Simulation summary

rhombohedral HfSi3C3Sn (R3m, No. 160)
functional: rev-vdW-DF2
E_form: -0.01 eV atom⁻¹